Computed values

formula & symmetry & system & theory & zero-frequency dielectric constant ε(0) given to AMSET & effective PO phonon energy ħω_PO [meV] \\
\hline
monoclinic S2 Sb1 & P2$_1$ & - & phonons at Γ and the response to a field (r2SCAN+rVV10) & 25.9 & 25 \\
NaInCl3 & R3 & - & phonons at Γ and the response to a field (r2SCAN) & 9.3 & 21 \\
trigonal bismuth tin telluride Bi$_4$SnTe$_7$ & P-3m1 & - & phonons at Γ and the response to a field (r2SCAN+rVV10) & 104.3 & 16 \\
Y2ScN3 & P-3m1 & - & phonons at Γ and the response to a field (r2SCAN) & 69.3 & 71 \\
CuGePS & Pca21 & temperature: 600, bands: hse06, carriers: electrons, doping: 19 & phonons at Γ and the response to a field (r2SCAN+rVV10) & 13.2 & 36 \\
orthorhombic strontium lanthanum oxide Sr$_2$La$_2$O$_5$ & Cmce & - & phonons at Γ and the response to a field (r2SCAN) & 30.1 & 57 \\
orthorhombic Rb2 S2 Se1 & Cmc2$_1$ & - & phonons at Γ and the response to a field (r2SCAN+rVV10) & 6.9 & 18 \\
orthorhombic potassium metastannate (K$_2$SnO$_3$) & Pnma & - & phonons at Γ and the response to a field (r2SCAN+rVV10) & 7.6 & 44 \\
Zn2GeS4 & I-4 & temperature: 300, bands: hse06, carriers: electrons, doping: 19 & phonons at Γ and the response to a field (r2SCAN) & 8.8 & 36 \\
cubic intermetallic ThNiSn & F-43m & - & phonons at Γ and the response to a field (r2SCAN) & 30.5 & 20 \\
chalcopyrite CdSiSb$_2$ & - & - & phonons at Γ and the response to a field (r2SCAN+rVV10) & 16.0 & 18 \\
triclinic strontium titanium nitride Sr$_4$TiN$_4$ & P-1 & - & phonons at Γ and the response to a field (r2SCAN+rVV10) & 17.9 & 48 \\